DFT results

Task: estimate the SCAN+rVV10 result for a (100) slab of La6RuTe5 [C2/m] (slab thickness = 11.0 Å).
Answer: calculated band gap 0.00 eV